HSE06 predicts that BiNd3O4Cl4 in Pmm2, No. 25 (remark: 4f levels left out) has a computed direct gap Eg^dir of 5.06 eV.